{"formula": "tetragonal BaCu6As2", "sg": "#123", "xc": "r2SCAN meta-GGA", "G [GPa]": 27.4, "modulus of elasticity [GPa]": 73.5, "Poisson ratio (ν)": 0.34, "calculated density [g/cm³]": 7.29, "K [GPa]": 76.3, "universal anisotropy factor AU": 4.0}
{"formula": "hexagonal Ti5GeSb3", "sg": "#193", "xc": "r2SCAN meta-GGA", "CIELAB lightness L*": 73, "color coordinate a*": 2, "CIELAB b* (+ yellow, − blue)": 0.00, "C* (CIELAB color)": 2}
{"formula": "Li2Ni3SbO8", "sg": "R-3", "xc": "r2SCAN+U", "atomic volume [Å³ per atom]": 10.2}
{"formula": "orthorhombic BaAg2VS4", "sg": "#23", "xc": "r2SCAN meta-GGA", "net magnetization [μB/atom]": 0.12}
{"formula": "tetragonal Nb5VRh2", "sg": "#115", "xc": "r2SCAN meta-GGA", "ΔHf [eV per atom]": -0.29}
{"formula": "monoclinic Y4CPSe2", "sg": "#10", "xc": "r2SCAN meta-GGA", "interband part of Im ε(ω) at a photon energy of 0.5 eV": 1.9, "interband part of Im ε(ω) at a photon energy of 0.75 eV": 1.8, "interband part of Im ε(ω) at a photon energy of 1 eV": 1.1, "interband part of Im ε(ω) at a photon energy of 1.25 eV": 0.66, "interband part of Im ε(ω) at a photon energy of 1.5 eV": 0.61, "interband part of Im ε(ω) at a photon energy of 2 eV": 5.1}
{"formula": "hexagonal Pr5Bi3", "sg": "#193", "xc": "r2SCAN+rVV10", "unscreened free-carrier plasma energy ħω_p [eV]": 2.72, "smallest principal value of unscreened ħω_p [eV]": 1.97, "solar absorptance of an opaque sample [%]": 56, "luminous transmittance T_lum for a 10 nm thin film [%]": 37, "average imaginary part of the interband relative permittivity (800–2500 nm)": 14}
{"formula": "Y4AgTe3", "sg": "Cmmm", "xc": "r2SCAN+rVV10", "single-crystal elastic constant C44 [GPa]": 11.9, "single-crystal elastic constant C55 [GPa]": 60.4, "single-crystal elastic constant C66 [GPa]": 15.6}
{"formula": "hexagonal Y8RhIn3", "sg": "#186", "xc": "r2SCAN meta-GGA", "DOS at EF [per eV per atom]": 0.12}
{"formula": "rhombohedral Ba2Pt6GaSi", "sg": "#166", "xc": "r2SCAN meta-GGA", "interband part of Im ε(ω) at a photon energy of 0.5 eV": 51, "interband part of Im ε(ω) at a photon energy of 0.75 eV": 35, "interband part of Im ε(ω) at a photon energy of 1 eV": 25, "interband part of Im ε(ω) at a photon energy of 1.25 eV": 17, "interband part of Im ε(ω) at a photon energy of 1.5 eV": 20, "interband part of Im ε(ω) at a photon energy of 2 eV": 18}
{"formula": "monoclinic PaTiO4Cl", "sg": "#12", "xc": "r2SCAN meta-GGA", "mh* along c [m_0]": 0.72, "hole effective mass perpendicular to the bc plane [m_0]": 32}
{"formula": "hohmannite (Fe2O(SO4)2·8H2O)", "xc": "r2SCAN+U+rVV10", "shortest H–O distance [Å]": 0.97, "shortest S–O distance [Å]": 1.46, "shortest Fe–O distance [Å]": 1.87}
{"formula": "trigonal Cs3AgCa2Cl9", "sg": "#164", "xc": "r2SCAN+rVV10", "Ag 4d contribution to N(EF) in states per eV per Ag atom": 2.94, "Ca 3d contribution to N(EF) in states per eV per Ca atom": 0.11, "Cl 3p contribution to N(EF) in states per eV per Cl atom": 0.51}
{"formula": "monoclinic CaLaPd", "sg": "#14", "xc": "r2SCAN meta-GGA", "interband part of Im ε(ω) at a photon energy of 0.5 eV": 54, "interband part of Im ε(ω) at a photon energy of 0.75 eV": 39, "interband part of Im ε(ω) at a photon energy of 1 eV": 28, "interband part of Im ε(ω) at a photon energy of 1.25 eV": 24, "interband part of Im ε(ω) at a photon energy of 1.5 eV": 20, "interband part of Im ε(ω) at a photon energy of 2 eV": 12}
{"formula": "LiAcOTe", "sg": "P4/nmm", "xc": "r2SCAN meta-GGA", "number of electrons in occupied 5s states per Te atom": 1.7, "centroid of the occupied Te 5s PDOS (E_VBM = 0) [eV]": -9.85, "number of electrons in occupied 5p states per Te atom": 4.9, "centroid of the occupied Te 5p PDOS (E_VBM = 0) [eV]": -1.37}
{"formula": "tetragonal CoAl3", "sg": "#136", "xc": "r2SCAN meta-GGA", "interband part of Im ε(ω) at a photon energy of 0.5 eV": 34, "interband part of Im ε(ω) at a photon energy of 0.75 eV": 43, "interband part of Im ε(ω) at a photon energy of 1 eV": 31, "interband part of Im ε(ω) at a photon energy of 1.25 eV": 25, "interband part of Im ε(ω) at a photon energy of 1.5 eV": 20, "interband part of Im ε(ω) at a photon energy of 2 eV": 17}
{"formula": "LaMg3Sb3", "sg": "R-3", "xc": "r2SCAN+rVV10", "effective mass of electrons [m_0]": 0.55}
{"formula": "AgAsF6", "sg": "Fm-3m", "xc": "r2SCAN meta-GGA", "average Bader volume of Ag [Å3]": 20.5, "average Bader volume of As [Å3]": 5.1, "average Bader volume of F [Å3]": 15.5}
{"formula": "rhombohedral HeSiO2", "sg": "#167", "xc": "r2SCAN meta-GGA", "average Bader volume of He [Å3]": 10.9, "average Bader volume of Si [Å3]": 2.6, "average Bader volume of O [Å3]": 17.8}
{"formula": "cubic HfNiIrSn", "sg": "#216", "xc": "r2SCAN meta-GGA", "average Bader volume of Hf [Å3]": 12.7, "average Bader volume of Ni [Å3]": 13.6, "average Bader volume of Ir [Å3]": 22.0, "average Bader volume of Sn [Å3]": 16.9}
{"formula": "Mn2RhN", "sg": "R3m", "xc": "r2SCAN meta-GGA", "unscreened free-carrier plasma energy ħω_p [eV]": 3.82, "position of the lowest plasmon resonance [eV]": 23.17, "plasmonic quality factor −ε1/ε2 at 633 nm": 0.26, "solar absorptance of an opaque sample [%]": 37, "luminous transmittance T_lum for a 10 nm thin film [%]": 25, "average imaginary part of the interband relative permittivity (800–2500 nm)": 55}
{"formula": "Zn3Ga2Al3", "sg": "Immm", "xc": "r2SCAN meta-GGA", "number of electrons in occupied 3p states per Al atom": 2.5, "mean energy of the filled aluminum 3p states measured from the Fermi level [eV]": -4.52}
{"formula": "trigonal K2LiFeH6", "sg": "#164", "xc": "r2SCAN meta-GGA", "calculated Eg [eV]": 1.28}
{"formula": "orthorhombic K2LiTiAs2", "sg": "#72", "xc": "r2SCAN+rVV10", "number of electrons in occupied 3p states per K atom": 6.0, "centroid of the occupied K 3p PDOS (E_VBM = 0) [eV]": -15.04, "number of electrons in occupied 3d states per Ti atom": 2.8, "centroid of the occupied Ti 3d PDOS (E_VBM = 0) [eV]": -1.54, "number of electrons in occupied 4s states per As atom": 1.7, "centroid of the occupied As 4s PDOS (E_VBM = 0) [eV]": -10.19}
{"formula": "orthorhombic MgCoB4", "sg": "#55", "xc": "r2SCAN meta-GGA", "ΔHf [eV per atom]": -0.24}
{"formula": "orthorhombic ZnNiPdO4", "sg": "#74", "xc": "r2SCAN+U", "shortest Zn–O distance [Å]": 1.93, "shortest Pd–O distance [Å]": 2.00, "shortest Ni–O distance [Å]": 2.03}
{"formula": "tetragonal Er2Mg", "sg": "#139", "xc": "r2SCAN meta-GGA", "dip position in the reflection spectrum [nm]": 670, "minimum reflectance of the dip [%]": 49}
{"formula": "Y3AgIn2", "sg": "P-3m1", "xc": "r2SCAN meta-GGA", "Y 4d contribution to N(EF) in states per eV per Y atom": 0.95, "Ag 4d contribution to N(EF) in states per eV per Ag atom": 0.089, "In 5s contribution to N(EF) in states per eV per In atom": 0.035, "In 5p contribution to N(EF) in states per eV per In atom": 0.24}
{"formula": "trigonal CsGa(SO4)2", "sg": "#147", "xc": "r2SCAN + SOC", "SOC-induced valence-band spin splitting [meV]": 0.00, "valence-band spin-splitting coefficient α [eV Å]": 0.00, "conduction band spin-splitting energy [meV]": 0.00, "linear spin-splitting coefficient of the conduction band [eV Å]": 0.00}
{"formula": "monoclinic Ca3Zn2Ge4", "sg": "#12", "xc": "r2SCAN meta-GGA", "atomic volume [Å³ per atom]": 21.2}
{"formula": "YAg2Al", "sg": "Fm-3m", "xc": "r2SCAN meta-GGA", "DOS at EF [per eV per atom]": 0.34}
{"formula": "trigonal NiCo2Te6", "sg": "#162", "xc": "r2SCAN+rVV10", "unscreened plasma frequency [eV]": 4.38, "rms Fermi velocity ⟨v_F²⟩^(1/2) [×10⁵ m/s]": 6.64, "ρλ [×10⁻¹⁶ Ω m²]": 18.1, "min. plasma freq. [eV]": 3.32, "highest plasma frequency ωp in any direction [eV]": 4.82, "resistivity × MFP along the best axis [×10⁻¹⁶ Ω m²]": 14.9}